Calculated properties

With r2SCAN+rVV10, we obtain for a two-dimensional (2D) nanosheet of 3R-niobium disulphide (R3m) (layer count 1) a calculated band gap of 0.0 eV. Experiment gives bulk NbS2 (phase not stated) a band gap of 0 eV (a metal, no gap).